We ran r2SCAN meta-GGA on the (001) surface of palladium (Pd) [Fm-3m] (thickness t = 5.9 Å) and found that its electronic DOS in a window of about ±0.2 eV centered on the Fermi energy is 2.098 states/eV per atom.

We ran rev-vdW-DF2 on an isolated sheet of 2H-tungsten(IV) telluride [P6_3/mmc] (2-layer) and found that its E_vac − E_CBM is 3.8 eV.

We ran DFT-LDA on the (010) surface of Cu2InAlO4 [C2/m] (6.0 Å film) and found that its mean nearest-neighbour distance is 1.838 Å, its slab thickness between the outermost nuclei is 4.672 Å and its shortest interatomic contact is 1.751 Å.

When the (010) surface of CdHg2Zn2Te5 [Cm] (6.6 Å film) is calculated with HSE06@PBE, the computed direct band gap is 2.045 eV.